DFT results

Task: estimate the ωB97M-V//r²SCAN+rVV10 result for the reaction SiH4(g) + H* → SiH3* + H2(g) (exchange with a surface group; the molecule's H atom bonds to the surface group's H atom, and the rest of the molecule stays on the surface) at a surface P atom on H-covered InP(001)-2×2 (one H on each dimer, 1.39 nm² cell) (remark: not checked against measurements).
Answer: overall reaction energy, from separated reactants to separated products -0.04 eV, energy of the separated products relative to the separated reactants, at the best site found -0.27 eV and pre-desorption reaction energy, from separated reactants to adsorbed products -0.08 eV